DFT results

| formula | symmetry | case | theory | remark | result |
|---|---|---|---|---|---|
| SrSnP | P4/nmm | - | r2SCAN+SOC | The undoped crystal's own electrons and holes change the coefficient by 10 μV/K or more up to 10²¹ per cm³ at 300 K, up to 10²¹ at 600 K and up to 10²¹ at 900 K, and the second set's often at heavier doping and lower temperature too. Those values, of which some even have their sign reversed, hang on the overlap, and on giving electrons and holes the same relaxation time. r2SCAN can close a real gap. HSE06 gives these bands no gap | undoped carriers of each sign (300 K) 3.4e+21 per cm³; undoped carriers of each sign (600 K) 3.4e+21 per cm³; undoped carriers of each sign (900 K) 3.4e+21 per cm³ |
| OsSbTe | P21/c | conduction-band electrons | r2SCAN+SOC | The undoped crystal's own electrons and holes change the coefficient by 10 μV/K or more up to 10¹⁹ per cm³ at 900 K, and the second set's often at heavier doping and lower temperature too. Those values hang on the gap, and on giving electrons and holes the same relaxation time. r2SCAN usually makes a gap too narrow. HSE06 gives these bands a gap of 1.34 eV | Seebeck coefficient at 600 K (doping 1e+18 per cm³) -648 μV/K; Seebeck coefficient at 600 K (doping 1e+19 per cm³) -453 μV/K; Seebeck coefficient at 600 K (doping 1e+20 per cm³) -265 μV/K; Seebeck coefficient at 600 K (doping 1e+21 per cm³) -132 μV/K |
| C16H12Ag2N8 | P-1 | - | r2SCAN+rVV10 and r2SCAN | - | mean longitudinal polar phonon 19 meV |
| Mg2HgZnSe4 | I-42m | - | r2SCAN and r2SCAN+rVV10 | signs depend on the cell's orientation | ions' part of the Pockels coefficient (r63) 2.92 pm/V; ions' part of the Pockels coefficient (r41) 1.39 pm/V |
| melilite-type Er2Be2GeO7 | - | - | DFT-r2SCAN | - | refractive indices for light polarised (across c) 1.890; refractive indices for light polarised (along c) 1.850 |
| CaFeO2Cl | C2/m | at 300 K | r2SCAN+U | - | frequency below which heat is carried (50%) 69 cm-1; frequency below which heat is carried (90%) 233 cm-1 |
| TlNbOBr4 | C2 | - | r2SCAN+rVV10 and r2SCAN | - | elastic constant (C11) 27.3 GPa; elastic constant (C12) 9.7 GPa; elastic constant (C13) 9.2 GPa; elastic constant (C22) 67.8 GPa; elastic constant (C23) 15.9 GPa; elastic constant (C33) 45.8 GPa |
| Ba2AuN | R-3m | - | r2SCAN+SOC | The undoped crystal's own electrons and holes change the coefficient by 10 μV/K or more up to 10¹⁸ per cm³ at 600 K and up to 10¹⁹ at 900 K, and the second set's often at heavier doping and lower temperature too. Those values, of which some even have their sign reversed, hang on the gap, and on giving electrons and holes the same relaxation time. r2SCAN usually makes a gap too narrow. HSE06 gives these bands a gap of 0.93 eV | undoped carriers of each sign (600 K) 2.5e+17 per cm³; undoped carriers of each sign (900 K) 4.2e+18 per cm³ |